First-principles data

r2SCAN+D3(BJ) run on Pt4Te7S [P3], selenium-for-tellurium substitution (site 2 of 3), 1 in 21 finished: a-axis lattice constant = 7.927 Å, cell parameter along the c axis = 5.296 Å, mean dopant–neighbour distance over the 3 closest atoms = 2.556 Å, volume change per atom = -0.490 %
PBEsol run on PtPdTe2 [Pmmm], silver-for-palladium substitution, 12.5% Ag finished: a-axis lattice constant = 3.958 Å, lattice parameter b = 4.002 Å, cell parameter along the c axis = 6.721 Å, mean dopant–neighbour distance over the 4 closest atoms = 2.713 Å, volume change per atom = 1.142 %
PBE run on cubic boron phosphide finished: a-axis lattice constant = 4.546 Å; vs observed: a = 4.538 Å
PBEsol run on Au3Cu [Pm-3m] finished: a-axis lattice constant = 3.971 Å, crystal density = 17.36 g/cm³, ⟨d_NN⟩ = 2.808 Å, min. internuclear distance = 2.808 Å; vs observed: a = 3.985 Å (cP4)
PBEsol run on B4N3P [Cm], oxygen-for-nitrogen substitution (site 2 of 3), 1 in 15 finished: a-axis lattice constant = 5.915 Å, lattice parameter b = 2.560 Å, cell parameter along the c axis = 9.299 Å, mean dopant–neighbour distance over the 3 closest atoms = 1.504 Å, volume change per atom = -0.899 %
r2SCAN run on CaAs3 [C2/m] finished: a-axis lattice constant = 9.111 Å, lattice parameter b = 7.625 Å, cell parameter along the c axis = 5.839 Å, crystal density = 4.691 g/cm³, ⟨d_NN⟩ = 2.582 Å, conventional unit cell angle β = 112.4 degrees; vs observed: CaAs3 (CaP3 type, P-1): density 4.78 g/cm³ (X-ray density, X-ray diffraction)
PBE run on MgCdZn2O4 [Cm] finished: a-axis lattice constant = 12.30 Å, lattice parameter b = 3.371 Å, cell parameter along the c axis = 5.872 Å
PBE run on Sr2NCl [R-3m], O substituting for N, 1 in 7 finished: a-axis lattice constant = 3.902 Å, cell parameter along the c axis = 21.18 Å, mean dopant–neighbour distance over the 6 closest atoms = 2.661 Å, volume change per atom = -1.211 %